Computed values

compound  symmetry  theory  remark  mean electron mass [electron masses]
ordered Mg₀.₇₅Hg₀.₂₅Se  Cm  DFT-r2SCAN  -  0.15
K₂SBr₃Cl₃  Fmm2  DFT-HSE06  -  0.46
Be₂Ge₂PSbAs₂  C2  GAM  doubtful  0.35
CsRbCa2As2  P4mm  DFT-PBEsol  -  0.22